Compound	System	Method	Remark	Result
Si0.5Ge0.5(100)-(2×1), with one H on each dimer atom	etch step (*GeH)(*Si)2Si(OH) + H2O(g) → (*Si)2Si(OH)2 + *GeH2 (H2O breaking the Si-Ge dimer bond), at the Si that starts bonded to O at 1.66, Si at 2.35, Si at 2.36 and Ge at 2.47 Å, whose 2.47 Å bond breaks, 1.22 nm² cell	transition-state theory on r2SCAN+rVV10	this method missed its lab check on barriers; one random arrangement of the alloy	common logarithm of the rate coefficient in s⁻¹ for crossing the barrier from the adsorbed state at 25 °C -8.0; common logarithm of the rate coefficient in s⁻¹ for crossing the barrier from the adsorbed state at 250 °C 0.3; common logarithm of the rate coefficient in s⁻¹ for crossing the barrier from the adsorbed state at 600 °C 4.7
(010) surface of fluorinated β-Ga2O3, 11.6 F atoms/nm²	ligand transfer F* + TiBr4 → Br* + TiFBr3, which hands Br to a top Ga atom (originally bonded to 3 F and 2 O), lateral cell area of 1.37 nm²	transition-state theory on ωB97M-V//r2SCAN+rVV10	r2SCAN+rVV10 missed its lab check on barriers; a higher saddle may lie on the way; the products lie above the transition state; the surface is metastable, as it has a lower form	log10 of the unimolecular rate constant in s⁻¹ at 150 °C, adsorbed state to transition state 5.7; log10 of the unimolecular rate constant in s⁻¹ at 250 °C, adsorbed state to transition state 7.0; log10 of the unimolecular rate constant in s⁻¹ at 350 °C, adsorbed state to transition state 7.9
bare Cu(111)	reaction SiHMe3 → SiMe3* + H* (dissociative adsorption), 0.88 nm² cell	transition-state theory on rev-vdW-DF2//r2SCAN+rVV10	r2SCAN+rVV10 missed its lab check on barriers	log10 of the rate coefficient in s⁻¹ for crossing the barrier out of the adsorbed state at 300 °C 9.7; log10 of the rate coefficient in s⁻¹ for crossing the barrier out of the adsorbed state at 400 °C 10.0
Ge(001) 2×1 surface without co-adsorbates	reaction GeCl3* → GeCl2* + Cl* (decomposition of an adsorbed fragment; the group's Cl moves to a surface Ge atom that is two bonds from its site, and its Ge atom bonds to a surface Ge atom that is two bonds from its site) at the two atoms of one dimer (Ge-GeCl3 and Ge-Cl), 2.56 nm² slab cell	transition-state theory on r2SCAN+rVV10	this method missed its lab check on barriers; a higher saddle may lie on the way; a state with two lone dangling bonds may have a lower, spin-polarized form; other bonds change too	log k (base 10, s⁻¹), 300 °C 5.7; log k (base 10, s⁻¹), 400 °C 6.8; log k (base 10, s⁻¹), 500 °C 7.7
bare α-quartz SiO2(0001), closed by siloxane bridges	etch step (*O)2SiF2 + HF(g) + H2O(g) → (*O)SiF3 + *OH + H2O(g) (HF breaking the Si-O back bond, with H2O as the proton's relay; once the site has reacted with 2 HF), 1.44 nm² cell	transition-state theory on HSE06-D3(BJ)//r2SCAN+rVV10 with a ωB97M-V cluster correction	r2SCAN+rVV10 missed its lab check on barriers; the products lie above the transition state	common logarithm of the rate coefficient in s⁻¹ for crossing the barrier from the adsorbed state at 25 °C 3.8; common logarithm of the rate coefficient in s⁻¹ for crossing the barrier from the adsorbed state at 250 °C 6.4; common logarithm of the rate coefficient in s⁻¹ for crossing the barrier from the adsorbed state at 600 °C 7.8
otherwise clean Si(001)-2×1, strained by +3.0% in its plane	reaction SiH2Cl* → SiH2* + Cl* (decomposition of an adsorbed fragment; the group's Cl moves to a surface Si atom that is three or more bonds from its site, and its Si atom bonds to a surface Si atom that is two bonds from its site) at the two atoms of one dimer (Si-SiH2Cl and Si-Cl), 2.51 nm² cell	transition-state theory on r2SCAN+rVV10	this method missed its lab check on barriers; a bare dimer is flat rather than buckled in some state; on this stretched face a flat dimer may be lower; the path was followed in a higher electronic state; the reference surface relaxed to a lower form	log k (base 10, s⁻¹), 400 °C 6.2; log k (base 10, s⁻¹), 600 °C 7.6; log k (base 10, s⁻¹), 800 °C 8.4; log k (base 10, s⁻¹), 1000 °C 9.0
(0001) β-Si3N4 bearing 6.0 Si-H bonds and 6.0 NH groups per nm²	etch step (*N)2(*NH)SiH + HF(g) + HF(g) → (*N)2SiHF···*NH2 + HF(g) (HF adding across the Si-N back bond (to *NH), with a second HF as the proton's relay), periodic slab with a lateral area of 1.50 nm²	transition-state theory on HSE06-D3(BJ)//r2SCAN+rVV10	r2SCAN+rVV10 missed its lab check on barriers; the products lie above the transition state	common logarithm of the rate coefficient in s⁻¹ for crossing the barrier from the adsorbed state at 25 °C 0.1; common logarithm of the rate coefficient in s⁻¹ for crossing the barrier from the adsorbed state at 250 °C 5.1; common logarithm of the rate coefficient in s⁻¹ for crossing the barrier from the adsorbed state at 600 °C 7.7
TiN(111) terminated by a full NH layer at the next N lattice sites	reaction N-TiCl3* + N2H4 → N-TiCl2(NHNH2)* + HCl (co-reactant's ligand exchange; following N-H* + TiCl4 → N-TiCl3* + HCl; the grafted Ti is bonded to one N and two NH of the surface), 0.93 nm² slab cell	transition-state theory on rev-vdW-DF2//r2SCAN+rVV10	r2SCAN+rVV10 missed its lab check on barriers; the products lie above the transition state	log10 of the rate coefficient in s⁻¹ for crossing the barrier out of the adsorbed state at 400 °C 2.7
(10-10) face of AlN with all outermost Al singly NH2-terminated and all outermost N singly H-terminated	reaction N-H* + ZrCl4 → N-ZrCl3* + HCl (first ligand exchange), periodic cell with a 0.93 nm² cross section	transition-state theory on RPBE//r2SCAN+rVV10	r2SCAN+rVV10 missed its lab check on barriers; other bonds change too; the products lie above the transition state; this method's largest rise lies between other states	log10 of the rate constant of crossing the barrier from an intermediate in s⁻¹, 100 °C 7.2; log10 of the rate constant of crossing the barrier from an intermediate in s⁻¹, 200 °C 8.3; log10 of the rate constant of crossing the barrier from an intermediate in s⁻¹, 300 °C 9.0; log10 of the rate constant of crossing the barrier from an intermediate in s⁻¹, 400 °C 9.5
bare (111) facet of bixbyite-structured Y2O3	ligand transfer O* + PCl3 → O-PCl2* + Cl*, which hands Cl to a top Y atom (originally bonded to 5 O), lateral cell area of 1.94 nm²	transition-state theory on ωB97M-V//r2SCAN+rVV10	not checked against measurements; a barrierless path may exist; a lower path may exist; the ligand ends on another atom	log10 of the unimolecular rate constant in s⁻¹ at 150 °C, adsorbed state to transition state 10.5; log10 of the unimolecular rate constant in s⁻¹ at 250 °C, adsorbed state to transition state 10.9; log10 of the unimolecular rate constant in s⁻¹ at 350 °C, adsorbed state to transition state 11.2
4H-SiC(000-1), with one H on each top C atom	etch step (*Si)3CH + NF2(g) → (*Si)3C• + NHF2(g) (NF2• taking H), 0.98 nm² cell	transition-state theory on HSE06-D3(BJ)//r2SCAN+rVV10	this method missed its lab check on barriers; its electronic state is in doubt; on the hexagonally stacked one of this polytype's two terraces; semilocal DFT tends to lower or remove radicals' barriers; the products lie above the transition state	common logarithm of the rate coefficient in s⁻¹ for crossing the barrier from the adsorbed state at 25 °C -2.1
a-InGaZnO4 with 6.9 OH/nm²	reaction O-H* + O-Ta(NtBu)(NEt2)2* → (O)2Ta(NtBu)(NEt2)* + HNEt2 (later ligand exchange; following O-H* + Ta(NtBu)(NEt2)3 → O-Ta(NtBu)(NEt2)2* + HNEt2; the grafted Ta is bonded to two O of the surface), 1.16 nm² slab cell	transition-state theory on RPBE//r2SCAN+rVV10	r2SCAN+rVV10 missed its lab check on barriers; a higher saddle may lie on the way; a lower path may exist; one patch of a glass that a learned potential made	log k (base 10, s⁻¹), 100 °C 3.2; log k (base 10, s⁻¹), 200 °C 5.1; log k (base 10, s⁻¹), 300 °C 6.3; log k (base 10, s⁻¹), 400 °C 7.2
otherwise Cl-covered Ge(001)-2×1	reaction Br* + H* → HBr(g) (recombinative desorption) at the two atoms of one dimer (Ge-Br and Sn-H), 2.56 nm² cell	transition-state theory on r2SCAN+rVV10	this method missed its lab check on barriers; the products lie above the transition state	log k (base 10, s⁻¹), 300 °C 2.1; log k (base 10, s⁻¹), 400 °C 3.7; log k (base 10, s⁻¹), 500 °C 4.9
bare m-ZrO2(-111)	reaction ZnEt* → Zn* + Et* (further dissociation; following ZnEt2 → ZnEt* + Et*; the grafted Zn is bonded to one O of the surface), 1.33 nm² slab cell	transition-state theory on r2SCAN+rVV10	not checked against measurements; the saddle may be that of another motion	log k (base 10, s⁻¹), 100 °C -16.8; log k (base 10, s⁻¹), 200 °C -10.7; log k (base 10, s⁻¹), 300 °C -6.8; log k (base 10, s⁻¹), 400 °C -4.0
bare Rh(111) facet	reaction ZnEt* → Zn* + Et* (further dissociation; following ZnEt2 → ZnEt* + Et*; the grafted Zn is bonded to three Rh of the surface), 0.99 nm² slab cell	transition-state theory on RPBE//r2SCAN+rVV10	not checked against measurements; its electronic state is in doubt; r2SCAN+rVV10's magnetism here may be an artefact	log k (base 10, s⁻¹), 100 °C 0.9; log k (base 10, s⁻¹), 200 °C 3.1; log k (base 10, s⁻¹), 300 °C 4.6; log k (base 10, s⁻¹), 400 °C 5.6
adsorbate-free rutile-type SnO2(110)	ligand transfer O* + COCl2 → O-COCl* + Cl*, which hands Cl to a top Sn atom (originally bonded to 5 O), lateral cell area of 1.29 nm²	transition-state theory on rev-vdW-DF2//r2SCAN+rVV10	not checked against measurements; sensitive to the slab's thickness	log10 of the rate constant for crossing the barrier from the initial state, in s⁻¹, at 150 °C 9.9; log10 of the rate constant for crossing the barrier from the initial state, in s⁻¹, at 250 °C 10.3; log10 of the rate constant for crossing the barrier from the initial state, in s⁻¹, at 350 °C 10.6